Computed values

Crystal  Space group  Case  Functional  Remark  net μ_spin per cell [Bohr magnetons]  Largest local magnetic moment (spin contribution) [Bohr magnetons]
Cd2SnO4  Pbam  Al substituting for Sn, 1 in 4  BEEF-vdW  -  0.999  0.153
Al₂Ga₃In₂P₇  R3m  Ge substitutional on Al (site 1 of 2), 16.7% Ge substitution  GGA-PBEsol  doubtful  0.250  0.037